First-principles data

Within r2SCAN+rVV10 with HSE06 band edges, a vanadium-on-Sn substitution in alpha-SnO (remark: this method missed its lab check) is found to have a highest stable charge of 1 e and a lowest stable charge of 0.00 e.
Within PBEsol on r2SCAN+rVV10 geometries, Si on the Hf sublattice paired with a missing O atom at the 180° ferroelectric domain wall on (010) in polar orthorhombic (Pca2₁) Hf0.5Zr0.5O2 (tetragonal pattern: kept, polar layers: in register, cation order: alternating planes along c, defect charge: 0, positions in nonpolar parent cell: (0, 0, 0) and (0.25, -0.25, 0.25), O site coordination: 3, wall area per defect: 53 Å², wall motion path: O stays in its cation tetrahedron) (remark: not checked against measurements; the defect partly reverses its neighbours; the wall slides freely from some places; only estimated from the clean wall's barrier) is found to have a highest overall climb for the wall to pass the defect (easier direction) of 1.068 eV and a highest overall climb for the wall to pass the defect (harder direction) of 1.173 eV.
The reaction O-H* + SiMe3(NMe2) → O-SiMe3* + HNMe2 (first ligand exchange) on α-quartz SiO2(10-10) with 7.6 vicinal silanols per nm² (1.31 nm² surface cell) was studied in RPBE//r2SCAN+rVV10 (remark: not checked against measurements), where its adsorption energy before reaction (negative if bound) equals 0.14 eV and its reaction energy (from the separated reactants to the separated products, at the best site found) equals -0.31 eV.
Within LAK on r2SCAN geometries, an In atom (neighbours O at 2.07, 2.08, 2.10, 2.14 and 2.26 Å; nearest metal Zn at 2.96 Å; 5.43 Å from the defect) at an O vacancy holding one H (charge 0; as H on metal; the missing O was bonded to 1 In and 3 Zn; nearest metals Zn at 1.7 Å, Zn at 1.9 Å, Zn at 2.6 Å, In at 2.7 Å and Ga at 3.2 Å) in amorphous InGaZnO4 (remark: a learned potential made the glass; this form is never the stable one in HSE06) is found to have a net s spin on the atom (in its PAW sphere) of 0.003 electrons, a net p spin on the atom (in its PAW sphere) of 0.001 electrons and a net d spin on the atom (in its PAW sphere) of 0.001 electrons.
an interstitial Ga in organosilicate glass (SiCOH) with a methyl-to-Si ratio of 1 (q = +1, E_F = E_g/2 above the VBM, average of the lowest-energy sites of all cells) was studied in r2SCAN+rVV10 on r2SCAN geometries (remark: not checked against measurements; the glass is a bond-switching model), where its solution energy (against bulk Ga) equals 1.52 eV and its solution energy (against a free Ga atom) equals -1.51 eV.
Within LDA, polar orthorhombic (Pca21) HfO2 with Al on 6.25% of the cation sites and Nb on 6.25% of the cation sites ((001) film with ε_xx = ε_yy = -2% in the film plane, one quasirandom Hf28Al2Nb2O64 supercell, monodomain, index 1 for the long axis, index 3 for the polarization direction relative to fluorite) (remark: not checked against measurements) is found to have a piezoelectric constant e33 of -0.97 C/m², a piezoelectric constant e31 of -1.10 C/m², a piezoelectric constant e32 of -1.53 C/m², a piezoelectric constant e15 of -0.19 C/m² and a piezoelectric constant e24 of 0.70 C/m².
Within LAK on r2SCAN geometries, a Zn atom (bonded to 4 O; 3.75 Å from the defect) at interstitial H (charge -1; as H on metal; nearest metals Ga at 1.6 Å, Zn at 2.0 Å, In at 2.7 Å, Zn at 3.0 Å and Zn at 3.3 Å) in amorphous mixed oxide of indium, gallium and zinc in the atomic proportions 4:2:3 (remark: such values missed their lab check; a learned potential made the glass; usually not the lowest form at this charge) is found to have a quadrupole coupling C_Q of ⁶⁷Zn of 22.7 MHz.
Within harmonic transition-state theory on rev-vdW-DF2, the reaction Ti(Cp)* → Ti(cyclo[CCHCHCHCH])* + H* on Si-terminated TiSi(210) (axes b < c < a) (remark: this method missed its lab check on barriers; the barrier may be too low, as DFT didn't follow the whole path) is found to have a log10 of the forward rate constant in s⁻¹ (200 °C) of 3.3, a log10 of the forward rate constant in s⁻¹ (300 °C) of 4.9, a log10 of the forward rate constant in s⁻¹ (400 °C) of 6.0 and a log10 of the backward rate constant in s⁻¹ (300 °C, per site at unit coverages) of 6.1.
Within ωB97M-V//ωB97X-D3(BJ), the loss of neutral Sn from gas-phase Sn(CF3)⁺ to give CF3⁺ (remark: not checked against measurements; an atom's spin-orbit lowering may be too small) is found to have a dissociation energy at 0 K of 3.58 eV.
Within r2SCAN+rVV10//rev-vdW-DF2, CH3CH2CH2C_ads → CH3CH2CHC_ads + H_ads on silicon-terminated CoSi2(111) (remark: the same calculation in rev-vdW-DF2 missed its lab check) is found to have an activation barrier from the adsorbed reactant of 0.84 eV.
Within RPBE ΔSCF on r2SCAN+rVV10 geometries, a C atom (in C6H14NSi; bonded to H, N and 2 C; one of 2 alike) of reacted SiH3(NiPr2) (split into C6H14NSi (on Ir) and 3 × H (on Ir)) on clean Ir(111) (adsorbate coverage of 0.98 per nm²) (remark: its lab check passed, but had no case like this; other products may be lower; the hole is probably overscreened in this small cell; a charge-transfer final state, so the main line may lie higher) is found to have a core-level C 1s binding energy (from the Fermi level, calibrated to one measured line) of 285.89 eV.
Sc_Ti substitutional defect at the 180° DW on (100) in tetragonal PbTiO3 (a and b fixed to the SrTiO3 lattice, q = -1, defect site (0.5, 0.5, 0.5) in the paraelectric reference cell, 65 Å² of wall per defect, wall kept planar as it moves) was studied in PBEsol on r2SCAN+rVV10 geometries (remark: not checked against measurements), where its barrier for the same area of wall without the defect equals 0.317 eV.
The reaction OH(surface) + 1/2 Cl2(g) → Cl(surface) + 1/2 O2(g) + 1/2 H2(g) on Si0.5Ge0.5(100), with OH on each dimer's Si and H on its Ge, on alternate sides of the row, after replacing 1.6 OH per nm² by Cl (1.23 nm² surface cell) was studied in rev-vdW-DF2//r2SCAN+rVV10 (remark: r2SCAN+rVV10 missed its lab check on metals; one random arrangement of the alloy), where its mean reaction energy (from zero up to this coverage) equals 1.32 eV.
the (211) twin boundary in rutile TiO2 was studied in r²SCAN (remark: not checked against measurements), where its work of cleaving the perfect crystal on the boundary's planes equals 2.41 J/m².
Within ωB97X-D3(BJ), gaseous Sn(OMe)4⁺ (doublet, cation of: tetramethoxotin) is found to have a zero-point energy of 4.478 eV.
gaseous Co(OMe)⁻ (quartet, anion of: methoxocobalt) was studied in ωB97X-D3(BJ), where its Hirshfeld charge on the Co atom equals -0.49 e, its Hirshfeld charge on the methoxo ligand equals -0.51 e, its Hirshfeld spin population on the Co atom equals 2.89 and its Hirshfeld spin population on the methoxo ligand equals 0.11.
the gas-phase dissociative ionization e⁻ + ReOCl2 → ReOCl⁺ + Cl + 2 e⁻ was studied in PBE0-D3(BJ)//ωB97X-D3(BJ) (remark: not checked against measurements), where its thermochemical threshold energy at 0 K equals 13.23 eV.
Within r2SCAN + transition-state theory with r2SCAN vibrations, a Pd self-interstitial in Pd2Si (#189) (remark: this method missed its lab check on diffusion in compounds; the vibrations may not be converged with the k-points; the crystal distorts easily, so it may depend on the cell; may be far off, as the crystal is nearly unstable; an unusually small prefactor, for which the harmonic approximation is untested) is found to have a log10 of the defect's own diffusion coefficient in cm²/s at 300 °C (along c) of -14.0.
Within r²SCAN, a defect pair of a N-on-O substitution and a C-on-O substitution in β-Ga2O3 (net charge +3, at the O lattice position having 3 Ga atoms 1.84 to 1.94 Å away) (remark: such values missed their lab check, which had only other elements) is found to have an initial-state Ga 2p binding-energy shift from the perfect crystal (one atom 3.6 Å from the defect's centre) of 1.40 eV and an initial-state Ga 2p binding-energy shift from the perfect crystal (one atom 4.6 Å from the defect's centre) of 1.36 eV.
perovskite-type SrTiO3 in which hafnium replaces 1 of the titanium atoms in 4 formula units ((110) layer biaxially strained by 0%, P1 space group, pseudocubic a axis no longer than b) was studied in r2SCAN+rVV10 (remark: not checked against measurements; for one orientation of the dopants), where its lattice constant a equals 3.939 Å, its lattice constant b equals 3.945 Å, its lattice constant c equals 3.946 Å, its volume per formula unit equals 61.32 Å³, its mean bond angle at the anions that join octahedra equals 167.5 degrees and its largest deviation of a cell angle from 90° equals 0.1 degrees.
the metathesis reaction BBr3 + SiH3N(CH3)2 → BBr2N(CH3)2 + SiH3Br in the gas phase was studied in PW6B95-D3(BJ)//ωB97X-D3(BJ) (remark: not checked against measurements), where its activation enthalpy at 298 K (from separated reactants, singlet path) equals -37.3 kJ/mol.
Within r²SCAN, 4H-SiC:Ge (P63mc, 0.781% of Si sites, [Ge] = 3.8×10²⁰ cm⁻³) (periodic array of neutral dopants, site beside 4 C (hexagonal), at the undoped r2SCAN lattice, a competing form, moved to the site beside 4 C (quasi-cubic), site symmetry 3m) (remark: not checked against measurements) is found to have an energy relative to the preferred form with site symmetry 3m of 0.03 eV, a mean nearest-neighbor distance of Ge of 1.955 Å, a shortest nearest-neighbor distance of Ge of 1.954 Å, a longest nearest-neighbor distance of Ge of 1.959 Å and a displacement of Ge from the lattice site of 0.01 Å.
Within transition-state theory on rev-vdW-DF2//r2SCAN+rVV10, MoCl5 adsorbed on a full inhibitor layer of aniline (bound by aniline + OH* → C6H6N* + H2O; 4.2 per nm²) on Cu2O(100) with 5.6 bridging OH per nm² (a model of copper's native oxide) (1.43 nm² cell) (remark: not checked against measurements; the adsorbed precursor is ionized, so this holds only at about one per cell; with estimated vibrations) is found to have a Arrhenius activation energy of molecular desorption (400 °C) of 0.61 eV, a log10 of the rate constant of molecular desorption in s⁻¹ (250 °C) of 10.7, a log10 of the rate constant of molecular desorption in s⁻¹ (400 °C) of 12.0 and a log10 of the rate constant of molecular desorption in s⁻¹ (550 °C) of 12.8.
Within rev-vdW-DF2//r2SCAN+rVV10, the reaction O-H* + Ru(tmm)(CO)3 → O-Ru(CO)3(tmm·H)* (Ru(tmm)(CO)3 = tricarbonyl(trimethylenemethane)ruthenium) at a full inhibitor layer of bis(dimethylamino)dimethylsilane (bound by SiMe2(NMe2)2 + H* → SiC4H12N* + C2H7N; 2.0 per nm²), less one molecule per cell, on β-Si3N4(0001) surface with OH and NH densities of 6.0 and 6.0 nm⁻², respectively (1.50 nm² supercell) (remark: not checked against measurements; the slab has a lower form) is found to have a transition-state energy (relative to the separated reactants) of 0.76 eV, an activation barrier (from the adsorbed state) of 1.40 eV, a shift of the transition-state energy by the inhibitor (inhibited less uninhibited surface, each at its best site) of -0.10 eV and a reaction energy (from the separated reactants to the adsorbed products) of -0.30 eV.
scission of surface-bound CCO into surface-bound CO and a carbon adatom on Ni(111) was studied in r2SCAN+rVV10//rev-vdW-DF2 (remark: not checked against measurements), where its reaction energy (each species adsorbed separately) equals -0.11 eV.
Within HSE06+rVV10 on r2SCAN+rVV10 geometries, Nb adatom on free-standing 1H-MoS2 monolayer with a MoS_3 vacancy cut from the upper face, one Mo removed with three of its S neighbours (remark: not checked against measurements; a trap on the path costs more to leave; from below, a trap on the path costs more to leave; leaving the opening costs more) is found to have a barrier to pass through the sheet from where it lands (from above) of 1.33 eV and a barrier to pass through the sheet from where it lands (from below) of 0.08 eV.
the reaction Mo(N(CH3)2)(NH3)* → Mo(N(CH3)2)* + NH3* on Mo/N-terminated β-Mo2N(001) was studied in harmonic transition-state theory on optB88-vdW//rev-vdW-DF2 (remark: the same calculation in rev-vdW-DF2 missed its lab check on barriers), where its log10 of the forward rate constant in s⁻¹ (200 °C) equals 5.7, its log10 of the forward rate constant in s⁻¹ (300 °C) equals 7.0 and its log10 of the forward rate constant in s⁻¹ (400 °C) equals 7.8.
Interstitial As in InAl7N8 (Cm) (an ordered alloy) was studied in r2SCAN with HSE06 band edges (remark: a lower state may be missing; an unsure finite-size correction; the host's gap may be too narrow), where its transition level above valence band (+3/+1) equals 1.55 eV and its transition level below conduction band (+3/+1) equals 2.98 eV.
Within r²SCAN, an additional antimony atom in the amorphous SiO2 matrix (q = +2, E_F = E_g/2 above the VBM, average of the lowest-energy sites of all cells) (remark: not checked against measurements; a learned potential made the glass) is found to have a solution energy (against bulk Sb) of 4.83 eV and a solution energy (against a free Sb atom) of 2.29 eV.
Zr5GaSn3 (#193) (crystal structure from r2SCAN) was studied in HSE06, where its product ρλ of resistivity and mean free path (constant mean free path, along a) equals 34.8 ×10⁻¹⁶ Ω m², its product ρλ of resistivity and mean free path (constant mean free path, along c) equals 13.1 ×10⁻¹⁶ Ω m² and its product ρλ of resistivity and mean free path (constant mean free path, from the conductivity's mean over directions) equals 22.5 ×10⁻¹⁶ Ω m².
Within transition-state theory on r2SCAN+rVV10, bis(ethylbenzene)molybdenum adsorbed on a full inhibitor layer of butanal (bound by butanal → C4H7O* + ½ H2; 4.0 per nm²), less one molecule per cell, on clean W(110) (supercell area 1.48 nm², p_gas = 10 Pa) (remark: not checked against measurements; with estimated vibrations) is found to have a log10 of the equilibrium fractional coverage by the intact molecule, ignoring reactions (250 °C) of -4.7.
The reaction In (second layer) + Si (top layer) → In (top layer) + Si (second layer) (direct exchange between the top two layers; the two bonded atoms swap places directly, with no adatom or vacancy to help) on adsorbate-free Si(001)-(2×1) (2.36 nm² surface cell) was studied in transition-state theory on RPBE//r2SCAN+rVV10 (remark: not checked against measurements; the surface rearranged as it relaxed), where its log10 of the rate constant of crossing the barrier in s⁻¹ (400 °C) equals 8.1, its log10 of the rate constant of crossing the barrier in s⁻¹ (600 °C) equals 9.3, its log10 of the rate constant of crossing the barrier in s⁻¹ (800 °C) equals 10.1 and its log10 of the rate constant of crossing the barrier in s⁻¹ (1000 °C) equals 10.6.